First-principles data

formula & symmetry & system & theory & result & measured \\
\hline
CuZn & R-3m, No. 166 & biaxial ε$_∥$ = +2.25%, (0001) plane & GGA-PBEsol & lattice constant a 2.679 Å; lattice constant c 12.30 Å; density 8.402 g/cm³; mean distance to the nearest neighbour 2.568 Å; shortest distance from Zn to its first shell of neighbours 2.568 Å; longest distance from Zn to its first shell of neighbours 2.679 Å & unstrained CuZn (zhanghengite, Pm-3m): density 8.32 g/cm³ (calculated from X-ray cell) \\
CaTmCo$_7$ & R-3m, No. 166 & - & GGA-PBE & lattice constant a 5.008 Å; lattice constant c 35.47 Å & - \\